- (111) surface of CdF$_{2}$, reaction Cd* + F* + SiBr4(g) → CdBr* + SiFBr3(g) at a top Cd atom (originally bonded to 7 F), surface unit cell of 1.50 nm²: RPBE//r2SCAN+rVV10 (remark: not checked against measurements) reaction energy of the ligand's uptake -1.18 eV
- B3-type ZnO:Ge with cation-site occupancies of 4.17% Ge and 4.17% compensating vacancies, stress-free, Zn$_{44}$Ge$_{2}$O$_{48}$ SQS supercell, one configuration: r2SCAN+rVV10 (remark: not checked against measurements) lattice constant a 4.536 Å
- Si dangling bond (backed by three O) with added NH2 near the interface of SiO2 on Si0.75Ge0.25(001) strained to Si, z = 3.6 Å into amorphous SiO$_{2}$, with z = 0 at interface 2: HSE06 (remark: one site in one model; the site was built around H, so may be tight; a lower structure may be missing; not checked against measurements) passivation reaction energy (negative if exothermic) exchanging atoms with N2 molecules and H2 molecules (Fermi level at mid-gap of Si0.75Ge0.25) -3.49 eV, passivation reaction energy (negative if exothermic) from NH3, releasing 1/2 H2 (Fermi level at mid-gap of Si0.75Ge0.25) -2.38 eV
- reaction Ru(PhEt)(chd)(g) + 35/4 O2(g) → Ru(s) + C6H6(g) + 8 CO2(g) + 9/2 H2(g) + 3/2 H2O(g), PhEt: ethylbenzene, chd: 1,3-cyclohexadiene: RPBE//rev-vdW-DF2 (remark: this method missed its lab check, putting depositions too far uphill) electronic reaction energy -35.03 eV, reaction free energy with each gas at 1 bar (200 °C) -38.72 eV, reaction free energy with each gas at 1 bar (300 °C) -39.35 eV, reaction free energy with each gas at 1 bar (400 °C) -40.00 eV
- heavily arsenic-doped ZnO (P63mc, 2.78% of the zinc replaced, 1.2×10²¹ dopant atoms/cm³), periodic neutral doping, host r2SCAN lattice, single mirror plane at the site, without spin-orbit coupling: HSE06 on r2SCAN geometries (remark: not checked against measurements) calculated band gap of the undoped host 2.514 eV
- gas-phase conversion of RuF5 to Ru(SiCl3)F4 via silylation by SiHCl3 with release of HF: ωB97X-D3(BJ) H-F distance (new bond in the second product) 0.93 Å, H-F Mayer bond order (new bond in the second product) 0.97
- MoO$_{2}$Br$_{2}$* → MoOBr$_{2}$* + O* step on Si-terminated t-MoSi$_{2}$(112) at a N(CH$_{3}$)$_{2}$ precoverage of 4.0 nm⁻², 1.24 nm² surface supercell: optB88-vdW//rev-vdW-DF2 (remark: the same calculation in rev-vdW-DF2 missed its lab check on clean surfaces' barriers; the surface itself rearranges) activation barrier from the adsorbed reactant 0.31 eV, energy of the transition state less that on the clean surface, both relative to the gas 0.34 eV
- normal Si–N bond close to the interface of nitrided SiO$_{2}$ on Si(001), 1.5 Å into the amorphous SiO2 from interface 1, total charge 0, reaction: Si-N + NH3 → Si-NH2 + H-N: HSE06 (remark: one path at one site in one model; not checked against measurements) energy of the initial state relative to the neutral site alone and NH3 in the gas 1.59 eV, energy of the transition state relative to the neutral site alone and NH3 in the gas 2.37 eV, energy of the final state relative to the neutral site alone and NH3 in the gas 2.05 eV
- gaseous SiCl3(iPr-amd), name: trichloro(N,N'-diisopropylacetamidinato)silane: ωB97M-V//ωB97X-D3(BJ) change in the cation's energy on relaxing from the neutral's geometry -0.37 eV
- formation of Pt(CH$_{2}$CHCH$_{2}$)$_{2}$(C$_{2}$H$_{5}$)I from Pt(CH$_{2}$CHCH$_{2}$)$_{2}$ and CH$_{3}$CH$_{2}$I by gas-phase oxidative addition: ωB97X-D3(BJ) activation entropy at 298 K and 1 bar (from separated reactants, singlet path) -158.0 J/(mol K), zero-point contribution to the activation enthalpy (from separated reactants, singlet path) -3.3 kJ/mol
- iridium monosilicide (space group Pnma), vacancy-mediated migration of Ni, substitutional on the Ir site, paired with an Ir vacancy, b < a < c setting: r2SCAN Bader charge of Ni (at the transition state) -0.22 e, magnetic moment of Ni (at the transition state) 0 μB, relaxation volume (at the transition state) -2.0 Å³, shortest Ni-Si distance (at the transition state) 2.25 Å, shortest Ni-Ir distance (at the transition state) 2.65 Å
- reaction Rh(CH2CHCHCH2)(Cp)* → Rh(CH2CHCCH2)(Cp)* + H* on Rh(111) precovered with 7.6 CO per nm², 1.57 nm² surface supercell: harmonic transition-state theory on optB88-vdW//rev-vdW-DF2 (remark: the same calculation in rev-vdW-DF2 missed its lab check on clean surfaces' barriers; an adsorbate's ring lies on the surface, and has nearly left its metal; may be too fast, as any rise to the separated fragments isn't counted) log10 of the forward rate constant in s⁻¹ (200 °C) 0.2, log10 of the forward rate constant in s⁻¹ (300 °C) 2.5, log10 of the forward rate constant in s⁻¹ (400 °C) 4.1
- C diffusion along the coincidence interface of Mo(110) with TiN(001), matched at 12:10 surface cells, rotated by 26.2°, TiN strained by -1.9% and -4.1%: RPBE (remark: the same calculation in r2SCAN missed its lab check; an idealized interface) activation energy including any defect formation (along [-111]) 2.10 eV, activation energy including any defect formation (along [1-12]) 2.10 eV, activation energy in the easiest direction minus the bulk's 0.86 eV, activation energy in the easiest direction minus the bulk's, plus the segregation energy -1.54 eV
- reaction Ir(acac)3* → Ir(CH$_{3}$C(O)CC(CH$_{3}$)O)(acac)2* + H* on Ir(211) precovered with 5.5 O per nm², 1.82 nm² cell, acac: acetylacetonate: r2SCAN+rVV10//rev-vdW-DF2 (remark: the same calculation in rev-vdW-DF2 missed its lab check on clean surfaces' barriers; the layer rearranges into a higher form than its reference, and a lower one may exist; the search may have missed a lower arrangement of the layer; any barrier to entering the layer is left out) energy of the transition state relative to the gas-phase reactant -1.60 eV
- a-GaZnO (Ga:Zn = 1:2), Zn atom (with a share of the trapped electrons; neighbours O at 1.88 and 1.99 Å; nearest metal Zn at 2.40 Å; 1.77 Å from the defect) at an O vacancy holding one H (charge -1; as H on metal; the missing O was bonded to 1 Ga and 3 Zn; nearest metals Zn at 1.8 Å, Zn at 1.9 Å, Zn at 1.9 Å, Ga at 2.3 Å and Zn at 3.2 Å): LAK on r2SCAN geometries (remark: such values missed their lab check; a learned potential made the glass; metals trap two of the electrons, and in HSE06 such forms are almost never as stable as charge +1) quadrupole coupling C_Q of ⁶⁷Zn 40.0 MHz, field-gradient asymmetry η 0.35
- third intermediate in the aqueous cleavage of the Si-N bond of SiF3-NHBH2 (a cluster model of SiBN) by water (helped by H3PO4), 3 further explicit waters, etchant at 1 mol/L, associative path; at this point: adduct: ωB97M-V/SMD//B3LYP-D4 Si-N Wiberg bond order (bond to the leaving group) 0.38, intrinsic atomic orbital charge on the central Si 2.04 e, intrinsic atomic orbital charge on the leaving N -0.83 e, Si-O Wiberg bond order (new bond) 0.71